Relaxed structures from a DFT study of these cases:
- perovskite CaTiO3 with 1 K for Ca and 1 Nb for Ti in 8 formula units; one quasi-random cell, stress-free
- perovskite KNbO3; stress-free

They can include metastable forms, forms that only their symmetry keeps from distorting, and reference structures, such as a clean host or a free molecule. Many lattices were held, and may come from another functional. Learned potentials proposed many of the starting structures, and made any amorphous part.

A crystal, started in the perovskite structure (7 Ca, 1 K, 1 Nb, 24 O and 7 Ti atoms), loosely relaxed in PBEsol with the lattice free:
40
Lattice="7.6458 0.0006 0.001 0.0006 7.6451 0.0001 0.001 0.0001 7.7585" pbc="T T T"
Ca 3.873 3.802 0.202
Ca 3.856 0.048 0.373
O 1.702 3.808 1.462
O 5.938 3.814 1.535
O 7.635 6.006 1.529
O 0.001 1.645 1.593
Ti 1.881 1.958 2.039
Ti 5.785 1.956 2.031
Nb 1.863 5.701 2.011
O 3.812 2.216 2.068
Ti 5.753 5.701 2.052
O 3.818 5.36 2.153
O 2.249 7.628 2.227
O 5.404 7.617 2.183
O 5.935 2.233 3.833
O 1.686 2.276 3.813
O 1.605 5.356 3.841
O 5.995 5.387 3.82
K 7.62 0.024 3.85
Ca 3.862 0.015 4.017
Ca 3.87 3.771 4.052
Ca 7.608 3.784 4.348
O 3.819 1.85 5.431
O 3.812 5.751 5.362
O 1.876 7.622 5.546
O 5.762 7.629 5.594
Ti 1.962 1.871 5.931
Ti 5.677 1.865 5.914
Ti 1.962 5.758 5.919
Ti 5.667 5.751 5.936
O 7.64 2.016 6.062
O 2.055 3.81 6.106
O 5.589 3.806 6.065
O 7.641 5.603 6.127
Ca 7.612 0.047 7.621
O 2.164 1.578 7.718
O 5.474 1.641 7.723
Ca 7.602 3.771 7.723
O 2.258 6.029 7.729
O 5.37 5.963 7.723

A crystal, started in the perovskite structure (7 Ca, 1 K, 1 Nb, 24 O and 7 Ti atoms), loosely relaxed in PBEsol with the lattice free:
40
Lattice="7.6429 0.0016 -0.0055 0.0015 7.6683 -0.0525 -0.0055 -0.0526 7.6814" pbc="T T T"
Ca 3.86 7.509 0.029
Ca 3.848 3.639 0.168
O 1.611 0.003 1.492
O 6.008 0.005 1.533
O 3.822 1.657 1.527
O 7.637 5.341 1.631
Ti 5.69 1.823 1.911
Ti 5.692 5.702 1.939
Nb 1.891 5.756 1.885
Ti 1.882 1.901 1.952
O 0.017 2.237 2.12
O 2.299 3.834 2.147
O 5.365 3.846 2.115
O 3.825 6.208 2.066
Ca 7.565 3.913 3.727
K 7.603 0.09 3.779
O 2.243 1.651 3.78
O 5.407 1.686 3.793
O 5.934 5.9 3.755
O 1.703 5.963 3.773
Ca 3.832 3.632 3.958
Ca 3.835 7.56 4.023
O 1.631 3.837 5.374
O 5.998 3.826 5.429
O 3.814 5.556 5.363
O -0.004 1.729 5.651
Ti 1.886 5.668 5.746
Ti 1.906 1.88 5.796
Ti 5.712 1.89 5.765
Ti 5.69 5.675 5.769
O 3.819 2.258 5.928
O 2.179 -0.004 6.025
O 5.463 -0.009 5.994
O 0.007 5.914 6.091
Ca 7.592 0.158 7.51
Ca 7.595 3.811 7.457
O 1.692 2.232 7.637
O 5.95 2.181 7.639
O 2.262 5.373 7.607
O 5.388 5.417 7.603

A crystal, started in the perovskite structure (7 Ca, 1 K, 1 Nb, 24 O and 7 Ti atoms), relaxed in PBEsol with the lattice free:
40
Lattice="7.6846 -0.0009 -0.0575 -0.0009 7.6464 0.0019 -0.0575 0.0019 7.6567" pbc="T T T"
Ca 3.637 3.793 0.092
Ca 7.506 3.792 0.086
O 5.512 3.814 1.495
O 3.837 6.006 1.515
O 1.597 0.005 1.565
O 3.844 1.628 1.575
Ti 5.674 1.951 1.857
Nb 1.88 5.759 1.932
Ti 5.718 5.77 1.89
Ti 1.849 1.955 1.977
O 5.859 7.624 2.073
O 0.019 2.286 2.162
O 2.341 3.822 2.151
O 0 5.35 2.209
Ca 3.989 0.067 3.662
K 0.02 0.043 3.789
O 2.261 1.645 3.798
O 5.469 2.167 3.777
O 5.441 5.459 3.769
O 2.306 6.042 3.814
Ca 3.724 3.8 4.038
Ca 7.424 3.803 3.96
O 1.747 3.835 5.308
O -0.011 5.869 5.527
O 5.416 7.645 5.524
O -0.024 1.79 5.572
Ti 5.682 1.921 5.744
Ti 1.814 5.734 5.738
Ti 1.832 1.936 5.77
Ti 5.656 5.727 5.764
O 5.979 3.821 5.892
O 3.819 2.176 6.024
O 3.819 5.467 6.065
O 2.042 7.646 6.108
Ca 0.01 0.036 7.441
Ca 3.934 0.039 7.517
O 6.023 1.635 7.61
O 1.633 2.289 7.643
O 1.584 5.353 7.642
O 6.074 5.991 7.608

A crystal, started in the perovskite structure (7 Ca, 1 K, 1 Nb, 24 O and 7 Ti atoms), relaxed in r2SCAN+rVV10 with the lattice free:
40
Lattice="7.6892 -0.0008 -0.0473 -0.0008 7.6604 0.0012 -0.0473 0.0012 7.6622" pbc="T T T"
O 6.078 1.655 -0.037
O 1.694 2.283 -0.01
Ca 3.656 3.799 0.084
Ca 7.514 3.796 0.079
O 5.516 3.822 1.527
O 3.843 6.017 1.526
O 1.608 0.004 1.569
O 3.849 1.634 1.59
Ti 5.687 1.949 1.865
Nb 1.883 5.768 1.936
Ti 5.726 5.78 1.89
Ti 1.856 1.956 1.972
O 5.876 7.64 2.07
O 0.023 2.284 2.161
O 2.339 3.83 2.154
O 0.004 5.366 2.212
Ca 3.994 0.063 3.681
K 0.023 0.041 3.8
O 2.259 1.65 3.805
O 5.48 2.161 3.79
O 5.446 5.486 3.782
O 2.308 6.049 3.82
Ca 3.744 3.807 4.03
Ca 7.443 3.808 3.966
O 1.766 3.841 5.324
O 5.446 0 5.546
O -0.007 5.861 5.529
O -0.019 1.811 5.579
Ti 5.696 1.924 5.75
Ti 1.825 5.742 5.745
Ti 1.845 1.936 5.767
Ti 5.67 5.739 5.767
O 5.963 3.829 5.902
O 3.826 2.16 6.03
O 3.827 5.498 6.075
O 2.036 7.66 6.106
Ca 0.009 0.039 7.461
Ca 3.93 0.04 7.529
O 6.087 5.988 7.624
O 1.595 5.367 7.65

A crystal, started in the perovskite structure (7 Ca, 1 K, 1 Nb, 24 O and 7 Ti atoms), relaxed in LDA with the lattice free:
40
Lattice="7.5986 0.0001 -0.0624 0.0001 7.5709 0.0004 -0.0622 0.0004 7.5807" pbc="T T T"
O 6.014 1.607 -0.047
O 1.655 2.273 0.003
O 1.607 5.287 -0.01
O 6.062 5.954 -0.046
Ca 7.418 3.749 0.079
Ca 3.59 3.751 0.088
O 5.435 3.786 1.464
O 3.789 5.971 1.498
O 1.548 0.012 1.555
O 3.788 1.601 1.559
Ti 5.634 1.918 1.83
Ti 5.666 5.7 1.848
Ti 1.834 1.928 1.913
Nb 1.861 5.697 1.908
O 2.325 3.785 2.143
O 5.798 7.559 2.064
O 0.002 2.279 2.155
O -0.013 5.282 2.203
Ca 3.952 0.062 3.589
K 0.032 0.04 3.745
O 5.394 2.16 3.743
O 5.366 5.402 3.735
O 2.237 1.62 3.776
O 2.285 5.995 3.787
Ca 7.336 3.763 3.919
Ca 3.681 3.762 4.003
O 1.712 3.798 5.252
O 5.334 0.002 5.452
O -0.033 1.761 5.517
O -0.026 5.826 5.473
Ti 1.837 1.896 5.673
Ti 5.628 1.899 5.667
Ti 1.812 5.67 5.675
Ti 5.604 5.673 5.678
O 5.909 3.786 5.839
O 3.764 2.165 5.981
O 3.762 5.406 6.018
O 2.021 0.002 6.067
Ca 0.019 0.034 7.345
Ca 3.918 0.036 7.428
